{"compound": "cubic W", "space_group": "Im-3m", "system": "He at an interstitial site (He_i), He partial pressure 1 bar, compound phases not considered", "method": "RPBE on rescaled r2SCAN geometries", "remark": "not checked against measurements", "log₁₀ ceq (dissolved He atoms per host atom, T = 100 °C)": -93.9, "log₁₀ ceq (dissolved He atoms per host atom, T = 400 °C)": -54.5, "log₁₀ ceq (dissolved He atoms per host atom, T = 800 °C)": -36.2}
{"compound": "gas-phase dissociation Zr(NMe2)2 → Zr(NMe2) + NMe2", "method": "r2SCAN-D4//ωB97X-D3(BJ)", "remark": "not checked against measurements; a ground state's spin is unsure", "ΔE_diss(0 K) [eV]": 3.83}
{"compound": "sinoite (Si2N2O)", "system": "H–H defect pair (H_i–H_i), charge state +1, total spin 1/2, approximate point group C1", "method": "HSE06", "remark": "this charge is never the stable one", "total spin population on the H atoms [electrons]": 0.81, "total spin population on the N atoms [electrons]": 0.13, "total spin population on the O atoms [electrons]": 0.07, "total spin population on the Si atoms [electrons]": 0.00}
{"compound": "4H-SiC(0001), with one H on each top Si atom", "system": "band of the Si-H stretch of SiH bonded to three C (5 modes per cell) at the reacting site before the step Si-H* + MoO2Cl2 → Si-MoO2Cl* + HCl, 1.0 nm² cell", "method": "r2SCAN+rVV10", "average length of the stretching bonds [Å]": 1.490, "bond-parallel Cartesian force constant k∥ between the two bonded atoms [eV/Å²]": 15.8}
{"compound": "β-Si3N4(0001) with mixed NH2 (6.0 per nm²) and NH (6.0 per nm²) termination", "system": "reaction N-H* + AlMe3 → N-AlMe2* + CH4 (first ligand exchange), slab model with a 1.50 nm² lateral cell", "method": "HSE06-D3(BJ)//r2SCAN+rVV10", "remark": "r2SCAN+rVV10 missed its lab check on barriers", "activation barrier relative to the adsorbed state [eV]": 1.22, "ETS − E(separated reactants) [eV]": -0.34, "reverse activation energy from the adsorbed products [eV]": 1.21}
{"compound": "a-In–Ga–Zn–O with cation ratio In:Ga:Zn = 2:2:1", "system": "O atom (bonded to 1 In and 2 Ga; 3.97 Å from the defect) at interstitial H (charge -1; as a hydroxyl; nearest metals Zn at 2.4 Å, Ga at 2.5 Å, In at 2.5 Å, In at 3.0 Å and Ga at 3.2 Å)", "method": "LAK on r2SCAN geometries", "remark": "such values missed their lab check; a learned potential made the glass; it may ionize in a larger cell; metals trap two of the electrons, and in HSE06 such forms are almost never as stable as charge +1", "¹⁷O quadrupolar coupling constant C_Q [MHz]": 5.33}
{"compound": "aqueous conversion of [Bi(C2O4)(H2O)6]⁺ (square antiprismatic, singlet, ligand bound by 2 carboxyl O) to [Bi(C2O4)(H2O)4]⁺ (octahedral, singlet, ligand bound by 2 carboxyl O)", "system": "balanced by liquid water; ligand, in any protonation state: oxalate", "method": "r2SCAN-D4/SMD//B3LYP-D4 with no outer waters", "remark": "not checked against measurements", "standard Gibbs free energy change at 25 °C [kJ mol⁻¹]": 1.7}
{"compound": "Ta on Mo's site beside an adatom of H in free-standing monolayer 2H-MoTe2", "method": "HSE06", "remark": "the same atoms are lower as another defect; such sites, shapes and spins missed their lab check", "distance from H to the nearest Ta atom, charge state q = -1 [Å]": 1.86, "Bader partial charge on the H atom, cell charge -1 [e]": -0.26}
{"compound": "the aqueous cleavage of the Si-O bond of Si(OH)2F-OSi(OH)3 (a cluster model of SiO2) by OH⁻", "system": "1 further explicit water, etchant at 1 mol/L, associative path", "method": "ωB97M-V/SMD//B3LYP-D4", "remark": "this method missed its lab check; with so few waters the separated reactants lie too high, so the etchant seems too reactive", "Gibbs free energy of the reactant complex relative to the separated reactants at 25 °C [kJ mol⁻¹]": -62.4, "G_rel of the Si–O bond-forming, H-transfer transition state TS1 (25 °C, zero at separated reactants) [kJ mol⁻¹]": -23.0, "ΔG(separated reactants → intermediate adduct) at 25 °C [kJ mol⁻¹]": -62.2, "ΔG‡(TS2) with respect to the separated reactants for Si–O bond scission at 25 °C [kJ mol⁻¹]": -24.4, "product-complex free energy at 25 °C, referenced to the free reactants [kJ mol⁻¹]": -47.5}
{"compound": "otherwise Cl-passivated Ge(001)-2×1 surface", "system": "reaction H* + H* → H2(g) (recombinative desorption) at the two atoms of one dimer (Ge-H and Ge-H), slab model with a 2.56 nm² lateral cell", "method": "transition-state theory on rev-vdW-DF2//r2SCAN+rVV10", "remark": "r2SCAN+rVV10 missed its lab check on barriers", "log k (base 10, s⁻¹), 300 °C": -1.7, "log k (base 10, s⁻¹), 400 °C": 0.6, "log k (base 10, s⁻¹), 500 °C": 2.4}
{"compound": "Si substituting for Ir at the Σ5 (310)[001] symmetric tilt grain boundary in CsCl-type IrAl", "system": "substituting for Ir 0.2 Å from the boundary plane, one solute atom per 0.85 nm²", "method": "r²SCAN", "remark": "not checked against measurements; the solute relaxes over 1 Å off that site", "impurity segregation energy with respect to a substitutional lattice site in bulk IrAl (negative if bound) [eV]": -2.40}
{"compound": "amorphous oxide of Ga and Zn in the atomic ratio 1:5", "system": "Zn atom (bonded to 4 O; 2.78 Å from the defect) at interstitial H (charge +1; as a hydroxyl; nearest metals Zn at 2.6 Å, Zn at 2.7 Å, Zn at 2.8 Å, Zn at 3.0 Å and Zn at 3.0 Å)", "method": "LAK on r2SCAN geometries", "remark": "such values missed their lab check; a learned potential made the glass; includes a lasting rearrangement of the glass; the sign means little, as η is near 1", "⁶⁷Zn NMR quadrupolar coupling parameter C_Q [MHz]": 23.6}
{"compound": "gaseous SnH2(NH2)⁻", "system": "singlet, anion of: amidodihydridotin", "method": "ωB97X-D3(BJ)", "minimum center–ligand bond length r(Sn–H) [Å]": 1.794, "maximum centre-to-ligand Sn–H distance [Å]": 1.814, "Sn–N separation [Å]": 2.145, "H–Sn–H interatomic angle [degrees]": 92, "smallest H–Sn–N bond angle [degrees]": 94, "max. bond angle H-Sn-N [degrees]": 98}
{"compound": "corundum (Al2O3)", "system": "Hf at the Al position (HfAl), overall spin moment 1 μB when the defect charge is 0, 0 μB when it is -1", "method": "HISS", "remark": "a lower electronic state was found; such values missed their lab check", "vertical optical ionization energy, electron to the conduction band, initial charge state -1 [eV]": 3.79, "Eem for hole capture at q = -1 (vertical, if radiative) [eV]": 5.66}
{"compound": "gaseous SiH2(NH2)⁻", "system": "singlet, anion of: amidodihydridosilicon", "method": "ωB97X-D3(BJ)", "minimum center–ligand bond length r(Si–H) [Å]": 1.542, "maximum centre-to-ligand Si–H distance [Å]": 1.557, "Si–N separation [Å]": 1.832, "H–Si–H interatomic angle [degrees]": 93, "smallest H–Si–N bond angle [degrees]": 98, "max. bond angle H-Si-N [degrees]": 102}
{"compound": "HfZrO4", "space_group": "P21", "system": "Si on Zr's site, an ordered alloy", "method": "r²SCAN", "remark": "this charge state isn't settled", "Bader charge of the Si atom in charge state +2 [e]": 3.29}